R-3m PtCoO2(0001) on P63/mmc CuAlO2(11-20) by r2SCAN+rVV10 -> d_min (film–substrate) 2.11 Å, interface dipole 1.32 eV
TiSi (001) [Pnma] on RbAu (110) [Pm-3m] by r2SCAN+rVV10 -> d_min (film–substrate) 2.58 Å, interface dipole 1.59 eV